DFT results

crystal & symmetry & case & functional & elastic strain energy [meV per atom] & mean in-plane stress σ$_∥$ (positive = tensile) [GPa] \\
\hline
tetragonal BaFe$_2$PAs & I4mm & -3% (110) biaxial strain & PET-MAD-S 1.6 (machine-learned potential) & 19.68 & -5.842 \\